{"formula": "tetragonal LaCu2Si2", "sg": "No. 139", "xc": "r²SCAN", "remark": "not checked against measurements", "fraction of the Fermi surface area on open sheets [%]": 98, "fraction of the total Fermi surface area in closed hole pockets [%]": 3}